Calculated properties

BiMgZnO2(AsO4) (space group P21/m) | r²SCAN | atomic volume 13.0 Å³/atom
CuMo2O8Rb (space group P-3) | r²SCAN | atomic volume 16.0 Å³/atom